{"formula": "orthorhombic Ba4 Lu6 O13", "sg": "No. 45", "xc": "r²SCAN", "enthalpy of formation [eV per atom]": -3.45}
{"formula": "orthorhombic K2 Pd3 S6 U1", "sg": "No. 69", "xc": "r²SCAN", "closest Pd–S contact distance [Å]": 2.35, "closest U–S contact distance [Å]": 2.72, "closest K–S contact distance [Å]": 3.21}
{"formula": "monoclinic Mn1 Te4 Ti1", "sg": "No. 12", "xc": "r²SCAN+rVV10", "atomic volume [Å³ per atom]": 27.0}
{"formula": "tetragonal B4 Lu1 Rh4", "sg": "No. 142", "xc": "r²SCAN", "n(Lu 5d) per atom summed over filled states": 2.0, "barycentre of the filled part of the Lu 5d band referenced to the Fermi energy [eV]": -3.92, "n(Lu 4f) per atom summed over filled states": 14, "barycentre of the filled part of the Lu 4f band referenced to the Fermi energy [eV]": -5.17, "n(Rh 4d) per atom summed over filled states": 8.1, "barycentre of the filled part of the Rh 4d band referenced to the Fermi energy [eV]": -3.76}
{"formula": "trigonal Ag2 Gd1 In1 O4", "sg": "No. 164", "xc": "r²SCAN", "closest Ag–O contact distance [Å]": 2.06, "closest In–O contact distance [Å]": 2.22, "closest Gd–O contact distance [Å]": 2.28}
{"formula": "orthorhombic Ir1 Sc3 Zn2", "sg": "No. 65", "xc": "r²SCAN", "closest Sc–Ir contact distance [Å]": 2.76, "closest Sc–Zn contact distance [Å]": 2.85}
{"formula": "triclinic Co1 Lu2 O14 S2 Te2", "sg": "No. 2", "xc": "r²SCAN+U", "depth of the other spin channel's band edge below the valence band maximum [eV]": 0.13, "fully spin-polarised energy range at the bottom of the conduction band [eV]": 0.33}
{"formula": "hexagonal Hf6 Ni1 Sb2", "sg": "No. 189", "xc": "r²SCAN", "n(Hf 5d) per atom summed over filled states": 3.2, "barycentre of the filled part of the Hf 5d band referenced to the Fermi energy [eV]": -1.98, "n(Ni 3d) per atom summed over filled states": 8.7, "barycentre of the filled part of the Ni 3d band referenced to the Fermi energy [eV]": -2.72, "n(Sb 5s) per atom summed over filled states": 1.4, "barycentre of the filled part of the Sb 5s band referenced to the Fermi energy [eV]": -10.61}
{"formula": "hexagonal Lu5 Pb3", "sg": "No. 193", "xc": "r²SCAN", "CIE L*": 78, "CIELAB a*": 0.00, "b* value": 1, "C*": 1}
{"formula": "monoclinic Cu1 Ni3 Pt1", "sg": "No. 12", "xc": "r²SCAN", "site-resolved magnetic moment (Pt) [Bohr magnetons]": 0.26}
{"formula": "orthorhombic Fe1 Ru3 V4", "sg": "No. 47", "xc": "r²SCAN", "site-resolved magnetic moment (Fe) [Bohr magnetons]": 2.51}
{"formula": "hexagonal Ce1 Pb1 Pd1", "sg": "No. 189", "xc": "r²SCAN", "enthalpy of formation [eV per atom]": -0.79}